Ni [Fm$\bar{3}$m], Ag solute atom at the (111) surface, stepped (332) slab, no reconstruction, step type: B (close-packed, triangular microfacet), terrace width: 11.3 Å, coverage: 1 Ag per 7.3 Å of step, adatom site: terrace hcp; PBEsol (remark: not checked against measurements; on a coarse k-mesh); relative energy ΔE with respect to the preferred terrace adatom site 0.01 eV